First-principles data

* normal-density amorphous SiO2 generated by bond switching, one CH4 molecule, transition-state structure in the ring of 8 Si and 8 O forming one cell's limiting constriction, whose centre lies 2.13 Å from the nearest atom of the undistorted network, shortest contact 2.18 Å from guest H to host O: r2SCAN+rVV10 (remark: the glass is a bond-switching model) highest harmonic frequency of the guest (host atoms fixed) 3230 cm⁻¹, harmonic vibrational frequency of the guest's 2nd highest mode with the glass atoms frozen 3210 cm⁻¹, 3rd highest harmonic vibrational wavenumber of the guest in the rigid glass 3170 cm⁻¹, guest harm. vib. freq. (4th highest, glass fixed) 3070 cm⁻¹, guest harm. vib. freq. (5th highest, glass fixed) 1580 cm⁻¹, guest harm. vib. freq. (6th highest, glass fixed) 1560 cm⁻¹